DFT results

Compound  Symmetry  System  Functional  Remark  EA [eV]
(1 0 0) RbMgSb surface  P4/nmm  thickness t = 12.1 Å  DFT-r2SCAN  -  2.32
Hf4TiSSe9  Cm  ultrathin sheet, 2-layer  rVV10  -  5.43
4H-AgI  P63mc  sheet, 1 layer  rVV10  -  4.01
Cu2CrS4  P-42m  ultrathin sheet, 2-layer  r2SCAN+rVV10  -  5.16
ReTe2 (rhenium ditelluride)  -  neutral vacancy on the Te sublattice (site 2 of 4) in a sheet, calculated in a cell of 36 atoms  HISS  doubtful  3.99
CdCo2F6  P-31m  (11-20) surface, 10.3 Å film  BLYP  -  5.14
Ba2AuO2Br  R-3m  (11-20) surface, 6.4 Å film  SCAN+rVV10  -  1.61
CaSb2F12  P-1  ultrathin sheet, 1-layer-thick film  r2SCAN+D3(BJ)  -  5.07